Simulation summary

According to HSE06 ΔSCF on r²SCAN+rVV10 geometries, a Si atom (bonded to 3 C and Cl) of intact adsorbed SiMe3Cl on fluorinated wurtzite ZnO(10-10) slab, 11.9 F per nm² (surface coverage 0.75 nm⁻²) (remark: not checked against measurements; the surface is metastable, as it has a lower form; at best metastable, as a reacted form is lower; a bond of the surface opens) has a core-level Si 2p3/2 binding-energy shift (relative to Si bonded to 3 C and Cl in gaseous SiMe3Cl) of 1.02 eV.

According to r²SCAN ΔSCF on r²SCAN+rVV10 geometries, a Si atom (in C5H16NSi2; bonded to N and 3 C) of reacted SiMe3(NHSiMe3) (split into C5H16NSi2 (on Al and N) and CH3 (on Al)) on pristine AlN (10-10) facet (surface coverage 0.59 nm⁻²) (remark: not checked against measurements; other products may be lower) has a core-level Si 2p3/2 binding-energy shift (relative to Si bonded to N and 3 C in gaseous SiMe3(NHSiMe3)) of 0.25 eV, an initial-state part of the Si 2p3/2 shift (relative to Si bonded to N and 3 C in gaseous SiMe3(NHSiMe3)) of 1.23 eV and a final-state (screening) part of the Si 2p3/2 shift (relative to Si bonded to N and 3 C in gaseous SiMe3(NHSiMe3)) of -0.98 eV.

According to RPBE ΔSCF on r²SCAN+rVV10 geometries, a Si atom (in Cl3Si; bonded to 3 Cl, and to Ti of the surface) of the adsorbed product of the step SiCl3* → SiCl2* + Cl* (earlier: Si2Cl6 dissociates at its bond to SiCl3; SiCl3 = trichlorosilyl) on pristine TiN (100) facet (surface coverage 0.86 nm⁻²) (remark: not checked against measurements; the program warned about the relaxation's electronic state; the product may have lower forms) has a core-level Si 2p3/2 binding-energy shift (relative to Si bonded to 3 Cl and Si in gaseous Si2Cl6, after adding the adsorbate-free surface's work function) of -4.56 eV.

According to r²SCAN ΔSCF on r²SCAN+rVV10 geometries, a Si atom (in a molecule with no bond to the surface; bonded to N and 3 C; one of 2 alike) of intact adsorbed SiMe3(NHSiMe3) on amorphous HfO2 with 6.7 OH per nm² (coverage 0.84 per nm²) (remark: not checked against measurements; one small patch, and a learned potential made the glass) has a core-level Si 2p3/2 binding-energy shift (relative to Si bonded to N and 3 C in gaseous SiMe3(NHSiMe3)) of -0.42 eV, an initial-state part of the Si 2p3/2 shift (relative to Si bonded to N and 3 C in gaseous SiMe3(NHSiMe3)) of 0.38 eV and a final-state (screening) part of the Si 2p3/2 shift (relative to Si bonded to N and 3 C in gaseous SiMe3(NHSiMe3)) of -0.80 eV.

According to r²SCAN ΔSCF on r²SCAN+rVV10 geometries, a Si atom (in Cl4Si2; bonded to Cl and Si, and to 3 N of the surface) of reacted Si2Cl6 (split into Cl4Si2 (on N and Si) and 2 × Cl (on Si)) on adsorbate-free β-Si3N4(0001) (surface coverage 0.67 nm⁻²) (remark: not checked against measurements; the surface is metastable, as it has a lower form; other products may be lower) has a core-level Si 2p3/2 binding-energy shift (relative to Si bonded to 3 Cl and Si in gaseous Si2Cl6) of -0.79 eV, an initial-state part of the Si 2p3/2 shift (relative to Si bonded to 3 Cl and Si in gaseous Si2Cl6) of 0.71 eV and a final-state (screening) part of the Si 2p3/2 shift (relative to Si bonded to 3 Cl and Si in gaseous Si2Cl6) of -1.50 eV.

According to PBEsol ΔSCF on r²SCAN+rVV10 geometries, a Si atom (in Cl3Si; bonded to 3 Cl, and to O of the surface) of reacted SiCl4 (split into Cl3Si (on O) and Cl (on Al)) on OH-terminated α-Al2O3(1-102) with terminal and bridging OH densities of 4.1 and 4.1 nm⁻², respectively (surface coverage 0.82 nm⁻²) (remark: not checked against measurements; other products may be lower) has a core-level Si 2p3/2 binding-energy shift (relative to Si bonded to 4 Cl in gaseous SiCl4) of -0.86 eV.

According to r²SCAN ΔSCF on r²SCAN+rVV10 geometries, a Si atom (in C6H16NSi; bonded to 2 H and N, and to 2 O of the surface) of reacted SiH3(NiPr2) (split into C6H16NSi (on Ga and O) and H (on Ga)) on adsorbate-free β-Ga2O3(010) (surface coverage 0.73 nm⁻²) (remark: not checked against measurements; the surface is metastable, as it has a lower form; other products may be lower) has a core-level Si 2p3/2 binding-energy shift (relative to Si bonded to 3 H and N in gaseous SiH3(NiPr2)) of 1.54 eV, an initial-state part of the Si 2p3/2 shift (relative to Si bonded to 3 H and N in gaseous SiH3(NiPr2)) of 3.02 eV and a final-state (screening) part of the Si 2p3/2 shift (relative to Si bonded to 3 H and N in gaseous SiH3(NiPr2)) of -1.48 eV.

According to r²SCAN ΔSCF on r²SCAN+rVV10 geometries, a Si atom (bonded to O and 3 C) of intact adsorbed SiMe3(OMe) on clean Ge(100)-p(2×2) surface with asymmetric dimers (surface coverage 0.78 nm⁻²) (remark: not checked against measurements) has a core-level Si 2p3/2 binding-energy shift (relative to Si bonded to O and 3 C in gaseous SiMe3(OMe)) of 0.22 eV, an initial-state part of the Si 2p3/2 shift (relative to Si bonded to O and 3 C in gaseous SiMe3(OMe)) of 1.66 eV and a final-state (screening) part of the Si 2p3/2 shift (relative to Si bonded to O and 3 C in gaseous SiMe3(OMe)) of -1.44 eV.

According to r²SCAN ΔSCF on r²SCAN+rVV10 geometries, a Si atom (bonded to 2 N and 2 C) of intact adsorbed SiMe2(NMe2)2 on hydroxylated anatase TiO2(001) slab with 4.7 terminally bound OH per nm² of surface (surface coverage 0.78 nm⁻²) (remark: not checked against measurements; the real surface's full reconstruction is left out; at best metastable, as a reacted form is lower) has a core-level Si 2p3/2 binding-energy shift (relative to Si bonded to 2 N and 2 C in gaseous SiMe2(NMe2)2) of 0.19 eV, an initial-state part of the Si 2p3/2 shift (relative to Si bonded to 2 N and 2 C in gaseous SiMe2(NMe2)2) of 1.27 eV and a final-state (screening) part of the Si 2p3/2 shift (relative to Si bonded to 2 N and 2 C in gaseous SiMe2(NMe2)2) of -1.08 eV.

At the RPBE ΔSCF on r²SCAN+rVV10 geometries level, a Si atom (bonded to 3 H and Cl, and to Ti of the surface) of intact adsorbed SiH3Cl on bare C54-TiSi2(001) (coverage 0.64 per nm²) (remark: not checked against measurements; the thin slab distorts; the surface is metastable, as it has a lower form; at best metastable, as a reacted form is lower) shows a core-level Si 2p3/2 binding-energy shift (relative to Si bonded to 3 H and Cl in gaseous SiH3Cl, after adding the adsorbate-free surface's work function) of -3.87 eV.

According to PBEsol ΔSCF on r²SCAN+rVV10 geometries, a Si atom (bonded to 4 O) of intact adsorbed Si(OEt)4 on adsorbate-free Cu(111) (surface coverage 0.67 nm⁻²) (remark: not checked against measurements) has a core-level Si 2p3/2 binding-energy shift (relative to Si bonded to 4 O in gaseous Si(OEt)4, after adding the adsorbate-free surface's work function) of 0.31 eV.

According to PBEsol ΔSCF on r²SCAN+rVV10 geometries, a Si atom (in C3H9O4Si; bonded to 2 O and C, and to O of the surface) of the adsorbed product of the step O-SiMe2(OMe)* + O3 → O-SiMe(OMe)(OOOMe)* (earlier: SiMe2(OMe)2 binds at O-H and loses OMe as MeOH) on (101)-oriented α-cristobalite SiO2 with a single-silanol surface concentration of 4.9 × 10¹⁴ cm⁻² (surface coverage 0.61 nm⁻²) (remark: not checked against measurements; the product may have lower forms) has a core-level Si 2p3/2 binding-energy shift (relative to Si bonded to 2 O and 2 C in gaseous SiMe2(OMe)2) of 1.20 eV.

According to r²SCAN ΔSCF on r²SCAN+rVV10 geometries, a Si atom (in CH3Si; bonded to C, and to 4 Mo of the surface) of reacted SiMeCl3 (split into CH3Si (on Mo) and 3 × Cl (on Mo)) on adsorbate-free Mo(110) (surface coverage 0.89 nm⁻²) (remark: not checked against measurements; other products may be lower) has a core-level Si 2p3/2 binding-energy shift (relative to Si bonded to C and 3 Cl in gaseous SiMeCl3, after adding the adsorbate-free surface's work function) of -5.80 eV, an initial-state part of the Si 2p3/2 shift (relative to Si bonded to C and 3 Cl in gaseous SiMeCl3, after adding the adsorbate-free surface's work function) of -2.33 eV and a final-state (screening) part of the Si 2p3/2 shift (relative to Si bonded to C and 3 Cl in gaseous SiMeCl3, after adding the adsorbate-free surface's work function) of -3.47 eV.

According to PBEsol ΔSCF on r²SCAN+rVV10 geometries, a Si atom (bonded to 3 H and N) of intact adsorbed SiH3(NMe2) on clean CoSi2(111) surface with Si–Co–Si trilayer termination (surface coverage 0.91 nm⁻²) (remark: not checked against measurements; at best metastable, as a reacted form is lower) has a core-level Si 2p3/2 binding-energy shift (relative to Si bonded to 3 H and N in gaseous SiH3(NMe2), after adding the adsorbate-free surface's work function) of -0.28 eV.

According to r²SCAN ΔSCF on r²SCAN+rVV10 geometries, a Si atom (in Cl3Si; bonded to 3 Cl, and to C of the surface) of reacted SiCl4 (split into Cl3Si (on C and Si) and Cl (on Si)) on bare 4H-SiC(11-20) (surface coverage 0.93 nm⁻²) (remark: not checked against measurements; other products may be lower; less sure, as electrons probably drifted into a level that the hole pulls down) has a core-level Si 2p3/2 binding-energy shift (relative to Si bonded to 4 Cl in gaseous SiCl4) of -1.55 eV and a final-state (screening) part of the Si 2p3/2 shift (relative to Si bonded to 4 Cl in gaseous SiCl4) of -1.83 eV.

At the r²SCAN ΔSCF on r²SCAN+rVV10 geometries level, a Si atom (in C4H12NSi; bonded to N and 2 C, and to C of the surface) of reacted SiMe3(NMe2) (split into C4H12NSi (on C) and CH3 (on C)) on bare diamond(100) with an (2×1) reconstruction of symmetric dimers (surface coverage 0.99 nm⁻²) (remark: not checked against measurements; other products may be lower) shows a core-level Si 2p3/2 binding-energy shift (relative to Si bonded to N and 3 C in gaseous SiMe3(NMe2)) of 0.53 eV, an initial-state part of the Si 2p3/2 shift (relative to Si bonded to N and 3 C in gaseous SiMe3(NMe2)) of 2.07 eV and a final-state (screening) part of the Si 2p3/2 shift (relative to Si bonded to N and 3 C in gaseous SiMe3(NMe2)) of -1.54 eV.

According to PBEsol ΔSCF on r²SCAN+rVV10 geometries, a Si atom (in Br3Si; bonded to 3 Br, and to O of the surface) of reacted SiBr4 (split into Br3Si (on O and Zr) and Br (on Zr)) on bare monoclinic-phase ZrO2 (-111) substrate (surface coverage 0.75 nm⁻²) (remark: not checked against measurements; other products may be lower) has a core-level Si 2p3/2 binding-energy shift (relative to Si bonded to 4 Br in gaseous SiBr4) of -1.16 eV.

At the r²SCAN ΔSCF on r²SCAN+rVV10 geometries level, a Si atom (in ClH2Si; bonded to 2 H and Cl, and to P of the surface) of reacted SiH2Cl2 (split into ClH2Si (on P) and Cl (on In)) on pristine InP (110) facet (surface coverage 0.68 nm⁻²) (remark: not checked against measurements; other products may be lower) shows a core-level Si 2p3/2 binding-energy shift (relative to Si bonded to 2 H and 2 Cl in gaseous SiH2Cl2) of -2.32 eV, an initial-state part of the Si 2p3/2 shift (relative to Si bonded to 2 H and 2 Cl in gaseous SiH2Cl2) of -0.06 eV and a final-state (screening) part of the Si 2p3/2 shift (relative to Si bonded to 2 H and 2 Cl in gaseous SiH2Cl2) of -2.26 eV.

According to HSE06 ΔSCF on r²SCAN+rVV10 geometries, a Si atom (in Cl2HSi; bonded to H and 2 Cl, and to O of the surface) of reacted SiHCl3 (split into Cl2HSi (on O) and Cl (on In)) on clean bixbyite In2O3(111) surface (surface coverage 0.56 nm⁻²) (remark: not checked against measurements; other products may be lower) has a core-level Si 2p3/2 binding-energy shift (relative to Si bonded to H and 3 Cl in gaseous SiHCl3) of -1.28 eV.